DFT results

Crystal; Symmetry; Case; Functional; Remark; Result
Ca2Sr2Sb2O; I4/mmm; at 600 kelvin; r2SCAN+rVV10; -; "median group velocity of heat-carrying phonons along the direction of highest thermal conductivity 2.1 km/s; median relaxation time of heat-carrying phonons along the highest-κ direction 4.8 ps"
lithium manganese antimonide (LiMnSb); P4/nmm; -; r²SCAN; -; "rms thermal displacement of Li atoms parallel to c at 298 K 0.146 Å; root-mean-square displacement of lithium perpendicular to the c axis at 298 K 0.146 Å; rms thermal displacement of Mn atoms parallel to c at 298 K 0.117 Å; root-mean-square displacement of manganese perpendicular to the c axis at 298 K 0.110 Å; rms thermal displacement of Sb atoms parallel to c at 298 K 0.105 Å; root-mean-square displacement of antimony perpendicular to the c axis at 298 K 0.104 Å"
Cd2SeS; P3m1; holes; HSE06+SOC; -; peak thermoelectric power factor per relaxation time at 300 K for a thermopower magnitude of 100 μV/K or more 4.5 ×10¹⁰ W/(m K² s)
CrPSe2S2; C2/m; at 300 K; r2SCAN+rVV10; -; "cubic-to-harmonic force ratio in percent at classical thermal displacements 16; 4ph percentage of the scattering rate of heat-carrying modes 5; percentage of κ_lat carried by phonon coherences 1"
AlSiCN; P3m1; at 600 kelvin; r²SCAN; -; "a-axis κph within one 100 nm crystallite 59 W/m-K; phonon thermal conductivity in the b direction inside one 100 nm grain 59 W/m-K; lattice thermal conductivity along the c axis within a single 100 nm grain 38 W/m-K"
magnesium cadmium selenide (MgCdSe2); Pmc2_1; -; r2SCAN and r2SCAN+rVV10; -; static dielectric constant ε0 7.9
Li2VO6P; Pna2_1; valence-band holes; r2SCAN+SOC; The holes are so heavy that they may hop rather than move in bands, which the calculation assumes; "S (900 K, doping 1e+18 cm⁻³) 860 μV K⁻¹; S (900 K, doping 1e+19 cm⁻³) 661 μV K⁻¹; S (900 K, doping 1e+20 cm⁻³) 463 μV K⁻¹; S (900 K, doping 1e+21 cm⁻³) 265 μV K⁻¹"
triclinic Mg2B2O5; -; at 600 kelvin; r²SCAN; -; "median MFP of heat-carrying phonons 14 nm; κ-weighted median phonon speed 4.5 km/s; thermal-conductivity-weighted median phonon lifetime 2.6 ps"